Q: What does LDA give for AlInSbBi (Pmm2, No. 25) (remark: without LO-TO splitting)?
A: The highest zone-center phonon frequency is 295 cm-1.